DFT results

Formula, Case, Theory, Remark, Quadrupole coupling C_Q of ⁶⁷Zn [MHz], Field-gradient asymmetry η
amorphous-phase InGaZnO4, "Zn atom (bonded to 5 O; to 4 O without the defect; 3.76 Å from the defect) at an O vacancy holding one H (charge +1; as H on metal; the missing O was bonded to 1 In, 1 Ga and 1 Zn; nearest metals In at 1.9 Å, Ga at 2.3 Å, Zn at 2.4 Å, In at 2.8 Å and In at 3.4 Å)", r2SCAN, such values missed their lab check; a learned potential made the glass, 36.3, 0.76